Simulation summary

formula; space group; method; result
Mg₂Ag₃; I4/mmm, #139; r²SCAN; "Vzz(Mg) 0.17 ×10²¹ V/m²; ηQ(Mg) 0.00; size of the Mg NMR quadrupolar coupling CQ 0.827 MHz; highest-frequency Mg NQR line 0.248 MHz"
C₁₂H₁₀Br₂N₂Zn; P-1, #2; r2SCAN+rVV10; "Vzz(Zn) -3.66 ×10²¹ V/m²; ηQ(Zn) 1; size of the Zn NMR quadrupolar coupling CQ 10.8 MHz; highest-frequency Zn NQR line 2.86 MHz"
HoRh₃B₂; P6/mmm, #191; r²SCAN; "Vzz(Rh) 6.79 ×10²¹ V/m²; ηQ(Rh) 0.76; Vzz(B) -0.43 ×10²¹ V/m²; ηQ(B) 0.00; size of the B NMR quadrupolar coupling CQ 0.424 MHz; highest-frequency B NQR line 0.212 MHz"
sodium cadmium sulfate; C2/c, #15; r²SCAN; "Vzz(S) 0.45 ×10²¹ V/m²; ηQ(S) 0.96; size of the S NMR quadrupolar coupling CQ 0.750 MHz; highest-frequency S NQR line 0.429 MHz"